Simulation summary

When LaRu3GeSi (P6/mmm) is calculated with r2SCAN (remark: doubtful: it includes the strain energy of another functional's geometry), the ΔE vs. P-6c2 order is -8.727 meV/atom.